When MnPt2Te6 (space group C2/m) is calculated with r²SCAN+rVV10, the Te 5p orbital occupancy per atom is 4.2 and the DOS-weighted average of E − E_F over occupied Te 5p states is -3.24 eV. When Tl₃Ce₃ScS₈ (space group R3̄m) is calculated with r²SCAN+rVV10, the Tl 6s orbital occupancy per atom is 1.9, the DOS-weighted average of E − E_F over occupied Tl 6s states is -4.70 eV, the Tl 6p orbital occupancy per atom is 0.9, the Ce 5d orbital occupancy per atom is 1.9, the Ce 4f orbital occupancy per atom is 1.1 and the DOS-weighted average of E − E_F over occupied Ce 4f states is -0.65 eV. When Ba₆IrAgAu₂ (space group R3) is calculated with r²SCAN, the Au 5d orbital occupancy per atom is 9.9 and the DOS-weighted average of E − E_F over occupied Au 5d states is -4.67 eV. When Cs₂PdAs₂ (space group Cmcm) is calculated with r²SCAN+rVV10, the Cs 5p orbital occupancy per atom is 5.9, the normalized first moment of the occupied Cs 5p projected density of states about the VBM is -9.55 eV, the Pd 4d orbital occupancy per atom is 9.3, the normalized first moment of the occupied Pd 4d projected density of states about the VBM is -2.29 eV, the As 4s orbital occupancy per atom is 1.7 and the normalized first moment of the occupied As 4s projected density of states about the VBM is -10.32 eV. When Ce₄Ni₆Al₂₃ (space group C2/m) is calculated with r²SCAN, the Ce 5d orbital occupancy per atom is 2.8, the DOS-weighted average of E − E_F over occupied Ce 5d states is -2.54 eV, the Ce 4f orbital occupancy per atom is 1.1, the DOS-weighted average of E − E_F over occupied Ce 4f states is -0.42 eV, the Ni 3d orbital occupancy per atom is 8.9 and the DOS-weighted average of E − E_F over occupied Ni 3d states is -2.70 eV. We ran r²SCAN on HfMnGa2 (space group Pnma) and found that its Hf 5d orbital occupancy per atom is 3.1, its DOS-weighted average of E − E_F over occupied Hf 5d states is -2.23 eV, its Mn 3d orbital occupancy per atom is 5.7, its DOS-weighted average of E − E_F over occupied Mn 3d states is -2.67 eV, its Ga 4s orbital occupancy per atom is 1.1 and its DOS-weighted average of E − E_F over occupied Ga 4s states is -6.80 eV. When K₆RhF₁₂ (space group P1̄) is calculated with r²SCAN, the K 3p orbital occupancy per atom is 6.0, the normalized first moment of the occupied K 3p projected density of states about the VBM is -10.55 eV, the Rh 4d orbital occupancy per atom is 6.6, the normalized first moment of the occupied Rh 4d projected density of states about the VBM is -3.21 eV, the F 2p orbital occupancy per atom is 5.6 and the normalized first moment of the occupied F 2p projected density of states about the VBM is -2.61 eV. We ran r²SCAN on Hf₄Cu₂S (space group C2/m) and found that its Hf 5d orbital occupancy per atom is 3.2, its DOS-weighted average of E − E_F over occupied Hf 5d states is -2.26 eV, its Cu 3d orbital occupancy per atom is 9.6, its DOS-weighted average of E − E_F over occupied Cu 3d states is -3.76 eV, its S 3p orbital occupancy per atom is 4.3 and its DOS-weighted average of E − E_F over occupied S 3p states is -6.38 eV.